Calculated properties

Task: estimate the r2SCAN result for ZrCuAl [P-62m].
Answer: Zr 4d orbital occupancy per atom 3.1, occupied Zr 4d band centre relative to E_F -2.08 eV, Cu 3d orbital occupancy per atom 9.6, occupied Cu 3d band centre relative to E_F -3.85 eV, Al 3p orbital occupancy per atom 2.6 and occupied Al 3p band centre relative to E_F -3.07 eV

Q: What does r²SCAN+rVV10 give for Hf3Te4 [P63/m]?
A: The interband contribution to ε_2 at 3 eV is 7.6 and the interband contribution to ε_2 at 5 eV is 9.4.